Simulation summary

Fe5Co6Al [Immm], (001) surface, 17.9 Å film by HSEsol → vacuum work function 5.0 eV
(101)-oriented SrCa2Au3 surface [No. 123], 13.8-Å-thick slab by MS-B86bl → vacuum work function 3.0 eV